## ZrRuSi (space group P-62m, #189)
r²SCAN results
net magnetic moment: 0.00 μB/atom